Ge substituting for As in K2Ca2PAs [P4mm] (1 in 4) was studied in optB88-vdW, where its net spin magnetization integrated over the cell equals 1 Bohr magnetons and its highest spin magnetic moment among all atomic sites equals 0.252 Bohr magnetons.
Within r2SCAN, V_O⁰ in N-phase NaNbO3 (supercell of 40 atoms) (remark: doubtful: the moment doesn't fit the electron count, so bands are partly filled on this k-mesh) is found to have a net spin magnetization integrated over the cell of 1.111 Bohr magnetons and a highest spin magnetic moment among all atomic sites of 0.112 Bohr magnetons.
Te substituting for Al in zinc-blende AlP [F-43m] (6.25% Te) was studied in r2SCAN (remark: doubtful: the moment doesn't fit the electron count, so bands are partly filled on this k-mesh), where its net spin magnetization integrated over the cell equals 0.556 Bohr magnetons and its highest spin magnetic moment among all atomic sites equals 0.112 Bohr magnetons.
Br_Se (site 2 of 4) in In2GaSe2S [P3m1] (1 out of 16) was studied in r²SCAN+rVV10 (remark: doubtful: the moment doesn't fit the electron count, so bands are partly filled on this k-mesh), where its net spin magnetization integrated over the cell equals 0.778 Bohr magnetons and its highest spin magnetic moment among all atomic sites equals 0.068 Bohr magnetons.